Calculated properties

Task: estimate the DFT-PBEsol result for Ag-doped polar orthorhombic Hf0.5Zr0.5O2 (Pca2₁) with Ag on 6.25% of cation sites and charge-compensating vacancies on 4.69% of O sites (no applied stress, one SQS realization with cell contents Hf15Zr15Ag2O61).
Answer: mean static k value at fixed strain 26.5, static relative permittivity εr along the long axis a at constant strain 22.4, κ along b (static, fixed strain) 26.3 and static dielectric constant along the polar c axis at fixed strain 30.9

Task: estimate the r2SCAN+rVV10 result for P42/nmc-phase HfO2 whose cation sites are 6.25% Al and whose anion sites are 3.12% H (no applied stress, one SQS realization with cell contents Hf30Al2O62H2) (remark: this method missed its lab check; the tetragonal cell is distorted, and is tetragonal only on average; the cell is held, and may deform if free; functionals disagree widely).
Answer: mean static k value at fixed strain 86.0, smallest principal component of the clamped static dielectric tensor 17.4, middle eigenvalue of the static dielectric tensor at fixed strain 67.6 and largest principal static dielectric constant at fixed strain 173.1

Q: What does DFT-PBEsol give for the anatase polymorph of TiO2 with 1 Ga and 1 Sb incorporated substitutionally at Ti sites for every 16 formula units (lowest-energy ordering among those searched, stress-free, space group Pm, ideal anatase axes with a ≤ b, single domain at 0 K, strain fixed) (remark: the same calculation in r2SCAN+rVV10 missed its lab check)?
A: The mean zero-frequency dielectric permittivity ε(0) is 45.6, the static relative permittivity along the a axis is 55.7, the static permittivity εb is 55.7 and the total (ionic + electronic) dielectric constant in the c direction is 25.5.

Q: What does DFT-HSE06 give for tetragonal (P42/nmc) Hf0.75Zr0.25O2 with Ca on 6.25% of the cation sites and compensating vacancies on 3.12% of the O sites (stress-free, one quasi-random Hf23Zr7Ca2O62 cell) (remark: the same calculation in r2SCAN+rVV10 missed its lab check; the tetragonal cell is distorted, and is tetragonal only on average; linear only in small fields)?
A: The mean static k value at fixed strain is 33.5, the smallest principal component of the clamped static dielectric tensor is 24.9, the middle eigenvalue of the static dielectric tensor at fixed strain is 31.9 and the largest principal static dielectric constant at fixed strain is 43.7.

Task: estimate the DFT-HSE06 result for ZrO2 with the monoclinic P21/c structure and dual cation substitution by Mg (6.25%) and Nb (12.5%) (no applied stress, one SQS realization with cell contents Zr26Nb4Mg2O64).
Answer: mean static k value at fixed strain 20.7, smallest principal component of the clamped static dielectric tensor 17.2, middle eigenvalue of the static dielectric tensor at fixed strain 21.4 and largest principal static dielectric constant at fixed strain 23.5

Q: What does DFT (LDA) give for (Zn, La) co-substituted perovskite SrHfO3 (1 Zn on Hf sites and 2 La on Sr sites per 8 formula units) (most stable configuration found, fully relaxed, P1 symmetry, pseudocubic a ≤ b ≤ c, clamped single-domain values at 0 K) (remark: the same calculation in r2SCAN+rVV10 missed its lab check)?
A: The mean zero-frequency dielectric permittivity ε(0) is 27.7, the static relative permittivity along the a axis is 28.3, the static permittivity εb is 27.2 and the total (ionic + electronic) dielectric constant in the c direction is 27.4.

Q: What does DFT-HSE06 give for polar orthorhombic (Pca21) HfO2 with La on 3.12% of the cation sites and H on 1.56% of the anion sites (no applied stress, one SQS realization with cell contents Hf31LaO63H)?
A: The mean static k value at fixed strain is 21.0, the static relative permittivity εr along the long axis a at constant strain is 18.5, the κ along b (static, fixed strain) is 22.6 and the static dielectric constant along the polar c axis at fixed strain is 21.9.

Q: What does DFT-PBEsol give for perovskite SrZrO3 with 1 Si for Zr in 8 formula units (stress-free, space group R-3, pseudocubic axes a ≤ b ≤ c, single domain at 0 K and fixed strain) (remark: the same calculation in r2SCAN+rVV10 missed its lab check)?
A: The mean zero-frequency dielectric permittivity ε(0) is 51.3, the static relative permittivity along the a axis is 51.3, the static permittivity εb is 51.3 and the total (ionic + electronic) dielectric constant in the c direction is 51.3.

Task: estimate the DFT (LDA) result for a cell of 16 CaO formula units in the NaCl structure with 2 Ba substituting for Ca (one quasi-random cell, stress-free, space group Fmmm, pseudocubic axes a ≤ b ≤ c, single domain at 0 K and fixed strain) (remark: the same calculation in r2SCAN+rVV10 missed its lab check).
Answer: mean zero-frequency dielectric permittivity ε(0) 25.0, static relative permittivity along the a axis 23.2, static permittivity εb 23.2 and total (ionic + electronic) dielectric constant in the c direction 28.5

Q: What does r2SCAN+rVV10 with PBEsol's Born charges and ε∞ give for (Sr, Hf) co-substituted perovskite BaTiO3 (4 Sr on Ba sites and 4 Hf on Ti sites per 8 formula units) (single SQS cell clamped at its stress-free shape and volume, P1 space group, pseudocubic setting with a ≤ b ≤ c, one domain, T = 0 K) (remark: this method missed its lab check; the cell is polar, so this may be a frozen ferroelectric's response)?
A: The mean zero-frequency dielectric permittivity ε(0) is 52.5, the static relative permittivity along the a axis is 51.4, the static permittivity εb is 56.1 and the total (ionic + electronic) dielectric constant in the c direction is 50.0.

Task: estimate the DFT (LDA) result for Hf0.25Zr0.75O2 in the tetragonal P42/nmc structure with Ca replacing 6.25% of the cations, charge-balanced by vacancies on 3.12% of the O sites (no applied stress, one SQS realization with cell contents Zr23Hf7Ca2O62) (remark: the same calculation in r2SCAN+rVV10 missed its lab check; the tetragonal cell is distorted, and is tetragonal only on average).
Answer: mean static k value at fixed strain 34.8, smallest principal component of the clamped static dielectric tensor 26.2, middle eigenvalue of the static dielectric tensor at fixed strain 30.0 and largest principal static dielectric constant at fixed strain 48.1

Task: estimate the DFT (LDA) result for tetragonal (P42/nmc) HfO2 with Ca on 3.12% of the cation sites and Mo on 3.12% of the cation sites (stress-free, one quasi-random Hf30CaMoO64 cell) (remark: the same calculation in r2SCAN+rVV10 missed its lab check; linear only in small fields).
Answer: mean static k value at fixed strain 45.5, smallest principal component of the clamped static dielectric tensor 20.9, middle eigenvalue of the static dielectric tensor at fixed strain 50.1 and largest principal static dielectric constant at fixed strain 65.4

Task: estimate the DFT-HSE06 result for P42/nmc tetragonal ZrO2 containing 3.12% germanium and 3.12% cerium on the metal sites (no applied stress, one SQS realization with cell contents Zr30GeCeO64) (remark: the same calculation in r2SCAN+rVV10 missed its lab check).
Answer: mean static k value at fixed strain 44.8, smallest principal component of the clamped static dielectric tensor 19.7, middle eigenvalue of the static dielectric tensor at fixed strain 56.7 and largest principal static dielectric constant at fixed strain 58.0

Task: estimate the r2SCAN+rVV10 result for Sn-substituted ZrO2 with the tetragonal P42/nmc structure and an Sn cation fraction of 6.25% (Zr30Sn2O64 SQS supercell, one configuration, matched to the polar phase's (001) plane at 0% biaxial strain, own lowest-energy orientation) (remark: this method missed its lab check).
Answer: mean static k value at fixed strain 55.0, out-of-plane static permittivity at fixed strain, fourfold axis in plane 77.8, smallest principal component of the clamped static dielectric tensor 17.9, middle eigenvalue of the static dielectric tensor at fixed strain 62.4 and largest principal static dielectric constant at fixed strain 84.8